Computed values

* AuBi$_2$Pd$_3$Sb$_6$ (R$\bar{3}$, rhombohedral): DFT-r2SCAN reflectivity (450 nm) 66 %, reflectivity (550 nm) 64 %, reflectivity (633 nm) 63 %, reflectivity (650 nm) 63 %
* GaIr$_2$La$_2$ (C2/c, monoclinic): DFT-r2SCAN reflectivity (450 nm) 48 %, reflectivity (550 nm) 47 %, reflectivity (633 nm) 51 %, reflectivity (650 nm) 53 %
* Al$_3$Ru$_4$Ti (I4/mmm, tetragonal): DFT-r2SCAN reflectivity (450 nm) 46 %, reflectivity (550 nm) 39 %, reflectivity (633 nm) 39 %, reflectivity (650 nm) 40 %
* ordered Mg$_{0.25}$Zn$_{0.75}$Cu (P4/mmm, tetragonal): DFT-r2SCAN reflectivity (450 nm) 45 %, reflectivity (550 nm) 49 %, reflectivity (633 nm) 90 %, reflectivity (650 nm) 93 %
* La$_2$MgP$_2$ (P4/mbm, tetragonal): DFT-r2SCAN reflectivity (450 nm) 36 %, reflectivity (550 nm) 41 %, reflectivity (633 nm) 48 %, reflectivity (650 nm) 48 %
* AgCuHf (P4/nmm, tetragonal): DFT-r2SCAN reflectivity (450 nm) 48 %, reflectivity (550 nm) 53 %, reflectivity (633 nm) 52 %, reflectivity (650 nm) 52 %
* Mg2Pt3Zn4 (C2/m): DFT-r2SCAN reflectivity (450 nm) 47 %, reflectivity (550 nm) 58 %, reflectivity (633 nm) 60 %, reflectivity (650 nm) 61 %
* Ag$_2$AlSr$_2$ (C2/m, monoclinic): DFT-r2SCAN reflectivity (450 nm) 63 %, reflectivity (550 nm) 59 %, reflectivity (633 nm) 64 %, reflectivity (650 nm) 65 %
* Al$_3$Ir$_2$NiTi$_2$Zr (Amm2, orthorhombic): DFT-r2SCAN reflectivity (450 nm) 52 %, reflectivity (550 nm) 53 %, reflectivity (633 nm) 56 %, reflectivity (650 nm) 57 %
* Ag$_2$Zn$_{15}$Zr$_2$ (R$\bar{3}$m, rhombohedral): DFT-r2SCAN reflectivity (450 nm) 53 %, reflectivity (550 nm) 49 %, reflectivity (633 nm) 51 %, reflectivity (650 nm) 53 %
* Y-124 (Y124): DFT-r2SCAN reflectivity (450 nm) 22 %, reflectivity (550 nm) 24 %, reflectivity (633 nm) 30 %, reflectivity (650 nm) 31 %
* Al$_5$Ta (P6$_3$22, hexagonal): DFT-r2SCAN reflectivity (450 nm) 58 %, reflectivity (550 nm) 56 %, reflectivity (633 nm) 56 %, reflectivity (650 nm) 57 %
* IrP$_2$RhSr (I$\bar{4}$m2, tetragonal): DFT-r2SCAN reflectivity (450 nm) 35 %, reflectivity (550 nm) 37 %, reflectivity (633 nm) 42 %, reflectivity (650 nm) 42 %
* Fe$_4$IrZr (F$\bar{4}$3m, cubic): DFT-r2SCAN reflectivity (450 nm) 54 %, reflectivity (550 nm) 58 %, reflectivity (633 nm) 61 %, reflectivity (650 nm) 62 %
* TiNi3-type Pd$_3$Th (P6$_3$/mmc, hexagonal): DFT-r2SCAN reflectivity (450 nm) 49 %, reflectivity (550 nm) 48 %, reflectivity (633 nm) 46 %, reflectivity (650 nm) 46 %
* Co$_7$W (Fm$\bar{3}$m, cubic): DFT-r2SCAN reflectivity (450 nm) 64 %, reflectivity (550 nm) 67 %, reflectivity (633 nm) 66 %, reflectivity (650 nm) 67 %
* Sr2CaPt7Si2 (R-3m): DFT-r2SCAN reflectivity (450 nm) 51 %, reflectivity (550 nm) 53 %, reflectivity (633 nm) 62 %, reflectivity (650 nm) 64 %
* AuBa$_2$CuSb$_2$ (P$\bar{6}$m2, hexagonal): r2SCAN+rVV10 reflectivity (450 nm) 37 %, reflectivity (550 nm) 49 %, reflectivity (633 nm) 51 %, reflectivity (650 nm) 50 %
* NiRh$_2$Se$_2$ (Ibam, orthorhombic): DFT-r2SCAN reflectivity (450 nm) 59 %, reflectivity (550 nm) 59 %, reflectivity (633 nm) 60 %, reflectivity (650 nm) 60 %
* SrPtCd (Pnma): DFT-r2SCAN reflectivity (450 nm) 49 %, reflectivity (550 nm) 47 %, reflectivity (633 nm) 52 %, reflectivity (650 nm) 53 %
* AuBa$_2$Se (Cmcm, orthorhombic): r2SCAN+rVV10 reflectivity (450 nm) 24 %, reflectivity (550 nm) 17 %, reflectivity (633 nm) 14 %, reflectivity (650 nm) 14 %
* Al$_8$CoSc$_2$ (P4/mmm, tetragonal): DFT-r2SCAN reflectivity (450 nm) 56 %, reflectivity (550 nm) 57 %, reflectivity (633 nm) 55 %, reflectivity (650 nm) 54 %
* Pd4In3Al (R3): DFT-r2SCAN reflectivity (450 nm) 52 %, reflectivity (550 nm) 58 %, reflectivity (633 nm) 60 %, reflectivity (650 nm) 59 %
* Co$_2$NdP$_2$ (I4/mmm, tetragonal): DFT-r2SCAN reflectivity (450 nm) 38 %, reflectivity (550 nm) 43 %, reflectivity (633 nm) 47 %, reflectivity (650 nm) 48 %